DFT results

[DFT (PBEsol)] ordered In0.25Ga0.75Sb in Pm, monoclinic, neutral V_Sb center (site 1 of 4), periodic cell with 32 atoms (remark: doubtful): net magnetic moment of the simulation cell (spin only) = 0.499 Bohr magnetons, largest on-site spin moment = 0.066 Bohr magnetons
[vdW-DF2] Sc2MnNiO6 in P21/c, neutral Ni vacancy, 40-atom cell (remark: not the ground state): net magnetic moment of the simulation cell (spin only) = 16 Bohr magnetons, largest on-site spin moment = 2.712 Bohr magnetons
[DFT (PBEsol)] PdCa4O6 in R-3c, rhombohedral, N_O center, on 1 of 24 sublattice sites: net magnetic moment of the simulation cell (spin only) = 1 Bohr magnetons, largest on-site spin moment = 0.562 Bohr magnetons
[vdW-DF-C09] Sn2Co2CuAg3 in R-3m, rhombohedral, neutral V_Sn center, periodic cell with 32 atoms (remark: doubtful): net magnetic moment of the simulation cell (spin only) = 5.164 Bohr magnetons
[r2SCAN meta-GGA] B1 MgO, Cr_Mg center, on 1 of 27 sublattice sites: net magnetic moment of the simulation cell (spin only) = 4 Bohr magnetons, largest on-site spin moment = 3.320 Bohr magnetons
[r2SCAN meta-GGA] SrBaSi in F-43m, cubic, neutral V_Si center, periodic cell with 24 atoms: net magnetic moment of the simulation cell (spin only) = 2 Bohr magnetons, largest on-site spin moment = 0.042 Bohr magnetons
[HSEsol] HgCu2GeS3Se in Cm, monoclinic, In_Hg center, on 1 of 4 sublattice sites (remark: doubtful): net magnetic moment of the simulation cell (spin only) = 0.000 Bohr magnetons, largest on-site spin moment = 0.000 Bohr magnetons
[r2SCAN+rVV10] Zn2CdMg3S6 in R3m, rhombohedral, neutral V_Zn center (site 2 of 2), periodic cell with 48 atoms: net magnetic moment of the simulation cell (spin only) = 1.914 Bohr magnetons, largest on-site spin moment = 0.420 Bohr magnetons